At the RPBE + transition-state theory with r2SCAN vibrations level, Ru₂Si (Pnma) (0.2 at.% excess Si) (remark: the same calculation in r2SCAN missed its lab check on diffusion in compounds; a lower path may exist) shows a Arrhenius activation energy at 300 °C of the net-transport (not tracer) diffusivity of Ru (along b) of 2.13 eV, a log10 of the net-transport (not tracer) diffusivity of Ru in cm²/s at 100 °C (along b) of -32.4, a log10 of the net-transport (not tracer) diffusivity of Ru in cm²/s at 300 °C (along b) of -22.9 and a log10 of the net-transport (not tracer) diffusivity of Ru in cm²/s at 400 °C (along b) of -20.0.
At the PBEsol + transition-state theory with r2SCAN vibrations level, Ru₂Al₃ (I4/mmm) (0.2 at.% excess Ru) (remark: the same calculation in r2SCAN missed its lab check on diffusion in compounds; uses lower magnetic states in which it wasn't relaxed; a lower path may exist) shows a Arrhenius activation energy at 300 °C of the net-transport (not tracer) diffusivity of Ru (in the basal plane) of 1.92 eV, a log10 of the net-transport (not tracer) diffusivity of Ru in cm²/s at 100 °C (in the basal plane) of -30.2, a log10 of the net-transport (not tracer) diffusivity of Ru in cm²/s at 300 °C (in the basal plane) of -21.2 and a log10 of the net-transport (not tracer) diffusivity of Ru in cm²/s at 400 °C (in the basal plane) of -18.7.
According to r2SCAN + transition-state theory with r2SCAN vibrations, RuSi (Pm-3m) (0.2 at.% excess Ru) (remark: this method missed its lab check on diffusion in compounds; a lower path may exist) has a Arrhenius activation energy at 300 °C of the net-transport (not tracer) diffusivity of Ru of 3.82 eV, a log10 of the net-transport (not tracer) diffusivity of Ru in cm²/s at 100 °C of -50.6, a log10 of the net-transport (not tracer) diffusivity of Ru in cm²/s at 300 °C of -32.6, a log10 of the net-transport (not tracer) diffusivity of Ru in cm²/s at 400 °C of -27.6, a prefactor of the net-transport (not tracer) diffusivity of Ru of 9 cm²/s and an activation volume of the net-transport (not tracer) diffusivity of Ru of 1.31 atomic volumes.